First-principles data

compound & space group & method & mean atomic volume [Å³/atom] \\
\hline
MgIn$_2$N$_2$ & No. 166 & rev-vdW-DF2 & 14.7 \\
Sc$_7$Ge$_2$Te$_2$ & No. 44 & r²SCAN+rVV10 & 22.2 \\
CdGaAsS & No. 31 & r²SCAN+rVV10 & 23.6 \\
HfAu$_2$ & No. 139 & r2SCAN & 18.4 \\
Mg4Te3Se & P-4m2 & r²SCAN+rVV10 & 31.4 \\
ErNi2P2 & I4/mmm & r2SCAN & 13.7 \\
Ti$_3$Mn & No. 71 & r2SCAN & 15.2 \\
InAsO$_3$ & No. 62 & r²SCAN+rVV10 & 12.4 \\
NaTaN$_2$ & No. 8 & HSE06 & 11.9 \\
BaNi10P6 & Cmce & r2SCAN & 13.2 \\
Mn$_2$Fe$_5$Al & No. 139 & r2SCAN & 12.4 \\
Lu3S4 & I4/mmm & r2SCAN & 21.8 \\
Cd$_3$BeTe$_4$ & No. 121 & HSE06 & 31.6 \\
KNdMnWO$_6$ & No. 4 & r²SCAN+U & 12.9 \\
LiMg$_2$InTe$_4$ & No. 121 & HSE06+D3 & 31.6 \\
Sr3Y4O9 & R32 & r2SCAN & 16.1 \\